{"formula": "B-Ta2O5", "sg": "C2/c, #15", "case": "(100)-plane biaxial strain: +2%", "xc": "HSE06", "calculated band gap [eV]": 4.65, "lab value": "Ta2O5 (phase not stated): band gap = 4.0 eV (n-type)"}